First-principles data

At the HSE06 on r²SCAN+rVV10 geometries level, an antiparallel MgCl2/H-MoTe2 heterobilayer with AbA BaC stacking (MgCl2 on top) (anion positions in capital letters, lowest plane first, strained to remove the lattice mismatch) (remark: not checked against measurements) shows a valence band maximum at the K point with respect to the top-surface vacuum level of -5.111 eV, a wavefunction weight on layer 1 from the bottom at the valence band edge Ev of 100 %, a wavefunction weight on layer 2 from the bottom at the valence band edge Ev of 0.00 %, a CB edge position (K point) vs. top vacuum level of -3.662 eV, a layer 1 character of the conduction-band minimum (bottom layer = 1) of 100 % and a layer 2 character of the conduction-band minimum (bottom layer = 1) of 0.00 %. According to LDA, an antiparallel bilayer of WSe2 in AbA BaB stacking (stacking notation starts at the bottom, capitals mark anions) (remark: not checked against measurements) has a valence band maximum with respect to the top-surface vacuum level of -5.221 eV and an E_CBM w.r.t. the vacuum above the top surface of -3.960 eV. According to LDA, 1L PtS2 on 1L GaS with parallel alignment and AbbA-CaB stacking order (anion positions in capital letters, lowest plane first, strained to remove the lattice mismatch) (remark: not checked against measurements) has a valence band maximum with respect to the top-surface vacuum level of -6.087 eV and an E_CBM w.r.t. the vacuum above the top surface of -4.735 eV. At the HSE06 on r²SCAN+rVV10 geometries level, a 4-layer stack of H-MoTe2 in AbA BcB CbC BaB stacking (stacking notation starts at the bottom, capitals mark anions) (remark: not checked against measurements) shows a VBM at Γ relative to the vacuum level above of -5.192 eV, a wavefunction weight on layer 1 from the bottom at the valence band edge Ev of 5 %, a wavefunction weight on layer 2 from the bottom at the valence band edge Ev of 35 %, a wavefunction weight on layer 3 from the bottom at the valence band edge Ev of 47 %, a wavefunction weight on layer 4 from the bottom at the valence band edge Ev of 13 % and an energy of the conduction band bottom at 0.60 of the Γ-to-K line with the top-side vacuum level set to zero of -3.858 eV. According to rev-vdW-DF2, a parallel bilayer of PtS2 on H-MoTe2 in AbA BcA stacking (sites lettered from the bottom, anions in capitals, strained to a common lattice) (remark: not checked against measurements) has a valence band maximum with respect to the top-surface vacuum level of -5.585 eV and an E_CBM w.r.t. the vacuum above the top surface of -4.777 eV. At the optB86b-vdW level, 6L-MoSe2 in the AbA–BcB–CaC–AbA–BcB–CaC stacking configuration (stacking notation starts at the bottom, capitals mark anions) (remark: not checked against measurements) shows a valence band maximum with respect to the top-surface vacuum level of -5.267 eV and an E_CBM w.r.t. the vacuum above the top surface of -4.428 eV. According to rev-vdW-DF2, ML MoS2 atop polar ML CuGaP2Se6 (2×2/1×1 stack, matching strain applied to the polar layer, its Cu-free side facing MoS2 and its polarization P pointing away) (remark: not checked against measurements) has a valence band maximum with respect to the top-surface vacuum level of -5.929 eV and an E_CBM w.r.t. the vacuum above the top surface of -5.043 eV. According to HSE06 on r²SCAN+rVV10 geometries, a stack of MoS2, MoS2 and WS2 (bottom to top) in AbA BaB AbA stacking (sites lettered from the bottom, anions in capitals, strained to a common lattice) (remark: not checked against measurements) has a VBM at Γ relative to the vacuum level above of -5.766 eV, a wavefunction weight on layer 1 from the bottom at the valence band edge Ev of 12 %, a wavefunction weight on layer 2 from the bottom at the valence band edge Ev of 50 %, a wavefunction weight on layer 3 from the bottom at the valence band edge Ev of 38 %, a CB edge position (K point) vs. top vacuum level of -4.200 eV and a layer 1 character of the conduction-band minimum (bottom layer = 1) of 0.00 %. At the LDA level, a parallel bilayer of GaS on H-MoTe2 in AbA CaaC stacking (anion positions in capital letters, lowest plane first, strained to remove the lattice mismatch) (remark: not checked against measurements) shows a valence band maximum with respect to the top-surface vacuum level of -5.135 eV and an E_CBM w.r.t. the vacuum above the top surface of -4.006 eV. At the rev-vdW-DF2 with spin-orbit coupling level, an R-type WS2 homobilayer with AbA BcB stacking (out-of-plane pressure of 1 GPa, stacking labeled bottom to top, anions in uppercase) (remark: not checked against measurements) shows a VBM at Γ relative to the vacuum level above of -5.508 eV, a wavefunction weight on layer 1 from the bottom at the valence band edge Ev of 46 %, a wavefunction weight on layer 2 from the bottom at the valence band edge Ev of 54 %, an energy of the conduction band bottom at 0.53 of the Γ-to-K line with the top-side vacuum level set to zero of -4.312 eV, a layer 1 character of the conduction-band minimum (bottom layer = 1) of 64 % and a layer 2 character of the conduction-band minimum (bottom layer = 1) of 36 %. According to r²SCAN+rVV10, a 5-layer stack of BN in Ab Bc Cb Bc Ca stacking (stacking notation starts at the bottom, capitals mark anions) (remark: not checked against measurements) has a valence band maximum at the K point with respect to the top-surface vacuum level of -5.853 eV, a wavefunction weight on layer 1 from the bottom at the valence band edge Ev of 100 %, a wavefunction weight on layer 2 from the bottom at the valence band edge Ev of 0.00 %, a wavefunction weight on layer 3 from the bottom at the valence band edge Ev of 0.00 %, a wavefunction weight on layer 4 from the bottom at the valence band edge Ev of 0.00 % and a wavefunction weight on layer 5 from the bottom at the valence band edge Ev of 0.00 %. At the HSE06 on r²SCAN+rVV10 geometries level, an antiparallel bilayer of SnSe2 on HfSe2 in AbC BaC stacking (sites lettered from the bottom, anions in capitals, strained to a common lattice) (remark: not checked against measurements) shows a VBM at Γ relative to the vacuum level above of -6.241 eV, a wavefunction weight on layer 1 from the bottom at the valence band edge Ev of 98 %, a wavefunction weight on layer 2 from the bottom at the valence band edge Ev of 2 %, a M-valley conduction band edge Ec relative to the vacuum level on the upper side of -5.059 eV, a layer 1 character of the conduction-band minimum (bottom layer = 1) of 29 % and a layer 2 character of the conduction-band minimum (bottom layer = 1) of 71 %. At the HSE06 on r²SCAN+rVV10 geometries level, 6L-MoS2 in the AbA–BcB–CaC–AbA–BcB–CaC stacking configuration (stacking notation starts at the bottom, capitals mark anions) (remark: not checked against measurements) shows a VBM at Γ relative to the vacuum level above of -5.837 eV, a wavefunction weight on layer 1 from the bottom at the valence band edge Ev of 0.00 %, a wavefunction weight on layer 2 from the bottom at the valence band edge Ev of 2 %, a wavefunction weight on layer 3 from the bottom at the valence band edge Ev of 12 %, a wavefunction weight on layer 4 from the bottom at the valence band edge Ev of 32 % and a wavefunction weight on layer 5 from the bottom at the valence band edge Ev of 40 %. At the rev-vdW-DF2 with spin-orbit coupling level, an antiparallel bilayer of PtS2 in AbC AcB stacking (under a vertical pressure of 1 GPa, sites lettered from the bottom, anions in capitals) (remark: not checked against measurements) shows a highest valence-band energy minus the top-side vacuum energy, at 0.25 of the way from the Γ point to the K point of -5.864 eV, a wavefunction weight on layer 1 from the bottom at the valence band edge Ev of 56 %, a wavefunction weight on layer 2 from the bottom at the valence band edge Ev of 44 %, a conduction band edge position Ec relative to the upper vacuum level, at 0.50 of the way from the zone center to M of -4.898 eV, a layer 1 character of the conduction-band minimum (bottom layer = 1) of 37 % and a layer 2 character of the conduction-band minimum (bottom layer = 1) of 63 %. At the optB86b-vdW level, a bilayer of MoSSe (Se-Mo-S from the bottom) on WSe2 in AbA BaB stacking (sites lettered from the bottom, anions in capitals, strained to a common lattice) (remark: not checked against measurements) shows a valence band maximum with respect to the top-surface vacuum level of -5.991 eV and an E_CBM w.r.t. the vacuum above the top surface of -4.708 eV. At the rev-vdW-DF2 level, a WSe2/MoSe2/WSe2 trilayer with AbA CaC AbA stacking (anion positions in capital letters, lowest plane first, strained to remove the lattice mismatch) (remark: not checked against measurements) shows a valence band maximum with respect to the top-surface vacuum level of -5.222 eV and an E_CBM w.r.t. the vacuum above the top surface of -4.146 eV.